Calculations on MoO(SO$_{4}$) [No. 2] with hybrid DFT (HSE06) yield a calculated band gap of 1.80 eV.
Calculations on Cs4CaCd3F12 [Im-3m] with hybrid DFT (HSE06) yield a calculated band gap of 6.00 eV.
With hybrid DFT (HSE06), we obtain for AlTi$_{2}$VO$_{6}$ [No. 1] a calculated band gap of 1.61 eV.
With DFT (r2SCAN), we obtain for Zr$_{3}$Mn$_{2}$ [No. 15] a calculated band gap of 0.00 eV.
Calculations on K$_{3}$Ce$_{2}$EuO$_{6}$ [No. 12] with hybrid DFT (HSE06) yield a calculated band gap of 0.13 eV.
With DFT (r2SCAN), we obtain for Ca$_{5}$Zn$_{2}$Bi [No. 140] a calculated band gap of 0.00 eV.
Calculations on NaBeBO3 [P-1] with DFT (r2SCAN) yield a calculated band gap of 5.43 eV.
With r²SCAN+U+rVV10, we obtain for Ga2VCl8 [C2/c] a calculated band gap of 2.91 eV.
Calculations on K$_{4}$PaNp$_{3}$O$_{12}$ [No. 12] with hybrid DFT (HSE06) yield a calculated band gap of 3.01 eV.
Calculations on Y$_{2}$MnCoSi$_{2}$C [No. 8] with hybrid DFT (HSE06) yield a calculated band gap of 0.00 eV.
With hybrid DFT (HSE06), we obtain for PbHgO [No. 129] a calculated band gap of 0.00 eV.
Calculations on BaSn$_{3}$O$_{4}$ [No. 190] with hybrid DFT (HSE06) yield a calculated band gap of 2.57 eV.
Calculations on La$_{3}$BiNSe [No. 11] with hybrid DFT (HSE06) yield a calculated band gap of 0.00 eV.
With hybrid DFT (HSE06), we obtain for Cu3InSe4 [I-42m] a calculated band gap of 0.00 eV.
Calculations on Cs$_{3}$K(TeO$_{3}$)$_{2}$ [No. 164] with hybrid DFT (HSE06) yield a calculated band gap of 4.64 eV.
Calculations on Y$_{3}$Sc$_{2}$Al$_{3}$ [No. 71] with DFT (r2SCAN) yield a calculated band gap of 0.00 eV.
Calculations on CsMnICl$_{6}$ [No. 5] with hybrid DFT (HSE06) yield a calculated band gap of 1.39 eV.
With hybrid DFT (HSE06), we obtain for Ca$_{5}$Ti$_{2}$N$_{6}$ [No. 2] a calculated band gap of 2.87 eV.
Calculations on FrEuF$_{3}$ [No. 221] with hybrid DFT (HSE06) yield a calculated band gap of 1.55 eV.
With hybrid DFT (HSE06), we obtain for TlNiMnSe3 [P21/m] a calculated band gap of 0.00 eV.
With GW (G₀W₀@r²SCAN), we obtain for Ag$_{2}$SiS$_{3}$ [No. 36] a calculated band gap of 2.48 eV.
Calculations on olivine-type CaMnGeO$_{4}$ with hybrid DFT (HSE06) yield a calculated band gap of 3.45 eV.
With DFT (r2SCAN), we obtain for Ti$_{2}$FeRu$_{2}$Rh$_{3}$B$_{2}$ [No. 55] a calculated band gap of 0.00 eV.
Calculations on C$_{8}$H$_{10}$N$_{2}$O$_{2}$ [No. 4] with hybrid DFT (HSE06) yield a calculated band gap of 4.95 eV.
Calculations on C$_{5}$H$_{9}$Cl$_{2}$N$_{3}$ [No. 14] with hybrid DFT (HSE06) yield a calculated band gap of 4.15 eV.
With hybrid DFT (HSE06), we obtain for GdBiO$_{4}$ [No. 15] a calculated band gap of 2.21 eV.
Calculations on Tl$_{2}$VBr$_{2}$Cl$_{4}$ [No. 12] with hybrid DFT (HSE06) yield a calculated band gap of 1.49 eV.
Calculations on LiCe$_{4}$S$_{5}$ [No. 87] with hybrid DFT (HSE06) yield a calculated band gap of 0.00 eV.
Calculations on YCu$_{3}$O$_{4}$ [No. 223] with hybrid DFT (HSE06) yield a calculated band gap of 0.13 eV.
Calculations on KLiSe2 [I-42d] with hybrid DFT (HSE06) yield a calculated band gap of 0.00 eV.
With hybrid DFT (HSE06), we obtain for Ba2PmMoO6 [C2/m] (remark: 4f levels left out) a calculated band gap of 1.25 eV.
With hybrid DFT (HSE06), we obtain for RbNiVS$_{3}$ [No. 11] a calculated band gap of 0.96 eV.